First-principles data

At the PET-MAD-S 1.6 (machine-learned potential) level, 3C-SiC(110) (space group F-43m, no. 216) (hydrogen-terminated film, 7.7 Å thick) shows a surface energy relative to the bulk and H2 molecules of 0.072 J/m².
At the PET-OMAD-S (machine-learned potential) level, the (001) surface of diamond cubic Si (space group Fd-3m) (6.8 Å film, hydrogen-capped) shows a surface energy relative to the bulk and H2 molecules of 0.414 J/m².
At the PBE level, Ge1 Si1(0001) (space group P-6m2, no. 187) (hydrogen-terminated film, 19.4 Å thick) (remark: doubtful: it includes the strain energy of another functional's geometry) shows a surface energy relative to the bulk and H2 molecules of 0.269 J/m².
At the PBE level, Ge2 Si1(001) (space group Cmcm, no. 63) (hydrogen-terminated film, 9.9 Å thick) shows a surface energy relative to the bulk and H2 molecules of 0.232 J/m².